Calculated properties

Crystal & Method & d_min(C–Si), adsorbate C to surface Si [Å] & d_min(C–Nb), adsorbate C to surface Nb [Å] & Cl–Si bond length in the adsorbate [Å] & Si–C bond length in the adsorbate [Å] & Maximum C-C bond length within the adsorbate [Å] \\
\hline
cyclo[CH(SiCl3)CHCHCHCH]* on Si-terminated NbSi2(10-12) & rev-vdW-DF2 & 1.93 & 2.56 & 2.05 & 1.87 & 1.56 \\